| compound | space group | system | theory | volume [Å³ per atom] |
|---|---|---|---|---|
| C5SnN8 | I-4, tetragonal | external pressure of 3 GPa | MACE-MPA-0 (machine-learned potential) | 9.5 |
| SnNbMoSe6 | P3m1, trigonal | external pressure of 4 GPa | vdW-DF-cx | 21.1 |
| RbKCa2F6 | Fm-3m, cubic | - | PBEsol | 17.3 |
| NiAl2 | P-3m1 | - | PBEsol | 13.5 |
| ScTaO4 | I41md, tetragonal | - | r²SCAN | 11.9 |
| HfSnS2Se2 | P2/m, monoclinic | +3% biaxial strain parallel to (100) | LDA | 23.6 |
| GeSi3C3Sn | Pm | -0.75% uniaxial strain along [001] | r²SCAN | 13.9 |
| WTi2SnS8 | C2/m, monoclinic | [001] axis strained uniaxially by -2% | PET-MAD-S 1.6 (machine-learned potential) | 20.3 |
| BaNiSnTe4 | I-4 | -0.75% biaxial strain in the (001) plane | PET-MAD-S 1.6 (machine-learned potential) | 31.2 |
| ZrMnFe | Cm, monoclinic | - | PBE | 14.3 |
| MoNb2CN2 | P3m1 | - | r²SCAN | 10.8 |
| ZrNbO4 | P21/m, monoclinic | external pressure of 6 GPa | r²SCAN | 10.6 |